DFT results

According to r²SCAN, Cr6ErGe6 (space group Amm2) has a modulus of rigidity (G) of 83.0 GPa, a Young's modulus of elasticity of 189 GPa, a ν of 0.14, a density of 7.47 g/cc, a modulus of hydrostatic compression of 83.6 GPa and a universal anisotropy factor AU of 0.19.
According to r²SCAN, La2NiSi2 (space group C2/m) has a volume-normalised absorption cross-section of a small spherical particle in water over 400–700 nm of 15 μm²/μm³ and a volume-normalised absorption cross-section of a small spherical particle in water over 700–1350 nm of 5.8 μm²/μm³.